## Cd5HgS5Se (P3m1, #156), at 0.5 GPa
MACE-MPA-0 (machine-learned potential) results
atomic volume: 26.8 Å3/atom